DFT results

W2Si in I4/mcm, neutral W vacancy, 24-atom cell by HSE06 hybrid DFT -> D(E) averaged from about 0.4 eV below to about 0.4 eV above EF 0.396 states/eV per atom
ordered Cs₀.₅Rb₀.₅CdSb in P4mm, Na substitutional on Cd (Na_Cd), substituted fraction x = 1/8 by vdW-DF2 -> D(E) averaged from about 0.4 eV below to about 0.4 eV above EF 0.329 states/eV per atom
AlFe₃Hf₂ in P6₃/mmc, Mo substitutional on Hf (Mo_Hf), substituted fraction x = 1/12 by r2SCAN meta-GGA -> D(E) averaged from about 0.4 eV below to about 0.4 eV above EF 0.631 states/eV per atom, electron spin polarization in an energy window around EF -3.32 %, net spin magnetic moment per cell 25.64 μB, highest spin moment of any atom 2.137 μB
NiCo₈MoTa₂ in P3m1, neutral Co vacancy (V_Co) (next to 12 Co, 3 Mo and 1 Ta), simulation box of 36 atoms by r2SCAN+rVV10 -> D(E) averaged from about 0.4 eV below to about 0.4 eV above EF 1.071 states/eV per atom, electron spin polarization in an energy window around EF -16.67 %, net spin magnetic moment per cell 37.76 μB, highest spin moment of any atom 1.776 μB
Ga₄V₈BC₃ in R3m by DFT (PBEsol) -> D(E) averaged from about 0.4 eV below to about 0.4 eV above EF 0.520 states/eV per atom, energy relative to the composition-weighted average of V₂GaC and V₂GaB in their R3m forms -5.865 meV per atom
FeTi₂LaO₆ in R3, neutral Fe vacancy (V_Fe), simulation box of 40 atoms by r2SCAN meta-GGA -> D(E) averaged from about 0.4 eV below to about 0.4 eV above EF 0.298 states/eV per atom, electron spin polarization in an energy window around EF -55.88 %, net spin magnetic moment per cell 10.03 μB, highest spin moment of any atom 3.618 μB
Ti₃B₂ in P4/mbm, Zr substitutional on Ti (Zr_Ti) (12-fold site), substituted fraction x = 1/18 by TPSS -> D(E) averaged from about 0.4 eV below to about 0.4 eV above EF 0.945 states/eV per atom
Ni₇Sc₃B₂ in C2/m, Ag substitutional on Ni (Ag_Ni) (site 3 of 3), substituted fraction x = 1/21 by r2SCAN meta-GGA -> D(E) averaged from about 0.4 eV below to about 0.4 eV above EF 0.565 states/eV per atom